Computed values

r2SCAN run on La2O2Te (I4/mmm), (101) surface, ending in La over O finished: calculated Eg(surface) = 2.02 eV
HSE06 run on LuO₂H₂Cl (Pnma, No. 62) finished: calculated energy band gap of an isolated layer = 5.73 eV
r2SCAN run on 4H-SiC, Mg diffusing interstitially, q=+2 finished: migration energy barrier Em parallel to the (0 0 1) plane = 2.50 eV, Em (3D, upper bound) = 3.21 eV
r2SCAN+rVV10 run on NaCl-type HgTe, (110) facet, HgTe termination above HgTe finished: displacement of surface tellurium atoms away from the middle of the slab = 0.01 Å, displacement of surface mercury atoms away from the middle of the slab = -0.17 Å
r2SCAN run on B₀.₀₆₇Ga₀.₉₃₃P (P6₃mc, No. 186), random alloy finished: enthalpy of formation = -0.47 eV/atom
r2SCAN with HSE06 band edges run on β-Ga₂O₃ (C2/m, No. 12), V(O), Wyckoff position 4i (0.16, 0, 0.61), at the chemical potential limit that most favours the defect (remark: further charges may be stable) finished: E_f(q = +2, EF = E_VBM) = -4.12 eV, E_f(q = +1, EF = E_VBM) = -1.16 eV, E_f(q = 0, EF = E_VBM) = 1.47 eV
r2SCAN with HSE06 band edges run on BaHfP₂O₈ (C2/m, No. 12), K(Ba) (remark: further charges may be stable) finished: number of unpaired spins in charge state 0 = 1, number of unpaired spins in charge state -1 = 0.00
r2SCAN+rVV10 run on Na₃SiSe₄ (P2₁/c, No. 14) finished: hull distance = 1 meV/atom, cohesive energy of the solid = 3.39 eV/atom, calculated density = 3.33 g/cm³; vs experiment: Na3SiSe4 (monoclinic): density = 3.21 g/cm³
r2SCAN+U run on Zn0.875Mg0.125V2O4 (I41/a), random alloy finished: heat of mixing = -0.2 meV/atom, ΔH_mix/[x(1 − x)] = -0.015 eV per shared site, net spin magnetic moment per atom = 0.00 μB/atom, calculated density = 5.04 g/cm³, excess volume relative to Vegard's law = 0.0 %
r2SCAN with HSE06 band edges run on Hf₂ON₂ (P1, No. 1), F(O), Wyck. 1a, frac. coords. 0.56 0.03 0.78, most defect-favoring growth limit (remark: further charges may be stable) finished: E_f(q = +1, EF = E_VBM) = -1.49 eV
r2SCAN+rVV10 with HSE06 band edges run on ordered CdTe₀.₇₅Se₀.₂₅ (P4̄3m, No. 215) finished: p-type Fermi-level pinning energy relative to the valence band maximum = -0.21 eV, n-type doping limit below the CBM = -0.52 eV
r2SCAN run on ilmenite SnCdO₃, (101̄4) facet, O termination above 2 O, from the bulk band edges finished: ionisation energy = 7.46 eV